Calculated properties

According to MEAM (force field), SiC (space group P3m1) has a relative energy vs. the P63mc polymorph of 0.21 meV atom⁻¹.